Computed values

Within r2SCAN, tetragonal Nb1 Rh9 Ta2 (P4/mmm, tetragonal) is found to have an average interband ε₂ between 800 and 2500 nm of 31.
Within r2SCAN, tetragonal Ir1 Nb1 Ru2 (P4/mmm, tetragonal) is found to have an average interband ε₂ between 800 and 2500 nm of 42.
Within r2SCAN, La3Ru2Pd2Ge4 (Immm) is found to have an average interband ε₂ between 800 and 2500 nm of 32.
Within r2SCAN, hexagonal Al3 Ni1 Si2 Y3 (P-62m, hexagonal) is found to have an average interband ε₂ between 800 and 2500 nm of 17.